Computed values

[HSE06 on r²SCAN geometries] a-InGaZnO₄, In atom (neighbours O at 2.09, 2.10, 2.14, 2.15 and 2.20 Å; nearest metal In at 3.23 Å; 2.67 Å from the defect) at interstitial H (charge 0; as H on metal; nearest metals Zn at 1.9 Å, In at 2.7 Å, Ga at 2.9 Å, Ga at 3.2 Å and In at 3.2 Å) (remark: a learned potential made the glass; the structure isn't a minimum in HSE06; this form is never the stable one in HSE06): spin-up minus spin-down s-electron count in the atomic PAW sphere = -0.003 electrons, p contribution to the atom's net spin in its projector augmented-wave (PAW) sphere = -0.002 electrons, d spin density integrated over the atom's PAW sphere = 0.003 electrons